Ca$_2$FeNbO$_6$ (space group P2$_1$/c) by hybrid DFT (HSE06) => computed E$_g$ 3.53 eV
V7Al45 (space group C2/m) by DFT (r2SCAN) => computed E$_g$ 0.00 eV
C15H15NO4 (space group P-1) by hybrid DFT (HSE06) => computed E$_g$ 2.32 eV
Rb$_2$ZnO$_2$ (space group P2$_1$/c) by hybrid DFT (HSE06) => computed E$_g$ 2.95 eV